Simulation summary

* MoWN4 [P-6m2], +2% biaxial strain in the (11-20) plane: HSE06 theoretical electronic band gap 1.40 eV
* Sr2LuO3F [No. 129]: HSE06 formation energy from the elements -3.31 eV per atom
* VNb5Sn2 [No. 115]: PET-OMat-S (machine-learned potential) average volume per atom 18.4 Å3/atom
* ordered Sn1.5Ge1.5Cl8 [No. 1]: r2SCAN+rVV10 average volume per atom 26.0 Å3/atom
* NaVN2 [No. 227]: SG4 (remark: doubtful) harmonic average of the effective mass of holes over crystal directions 0.276 m_e
* NbO [No. 221], [001]–[110] shear strain: +4.5%: PBEsol density of electronic states g(E) within roughly 0.2 eV on either side of the Fermi level 0.396 states/eV per atom, strain-induced change in total energy 8.850 meV/atom, shear component of the stress tensor 5.162 GPa
* H4NI [P4/nmm]: LDA average volume per atom 12.2 Å3/atom
* Ni7Ga [No. 139]: HSE06 density of electronic states g(E) within roughly 0.2 eV on either side of the Fermi level 0.248 states/eV per atom, spin polarization near the Fermi level -3.35 %, max. atomic spin moment ms 1.015 Bohr magnetons